Rb2LiBrF6 in Pmmn by r2SCAN shifted to the HSE06 gap => zero-frequency electronic refractive index 1.57, electronic dielectric constant 2.46, RI at 589 nm 1.59, birefringence in the long-wavelength limit 0.227, birefringence at a wavelength of 589 nm 0.245, Abbe number 42
ThAsS in P4/nmm by r2SCAN => L* 63, CIE 1976 a* coordinate 11, CIELAB b* 2, chroma C* 11